## baddeleyite-type HfO2, La_{Hf}–Nb_{Hf} complex, charge +2, spin 1, about C1 symmetry, nucleus: Nb with 7 O at 1.87 to 2.27 Å, part of the defect, 7.77 Å from the atom with the most spin
DD-PBE0 on HSE06 geometries results
remark: transition-metal guests' couplings missed their lab check
A_iso(⁹³Nb): -0.08 MHz
dipolar ⁹³Nb hyperfine coupling T (A∥ = A_iso + 2T): 0.10 MHz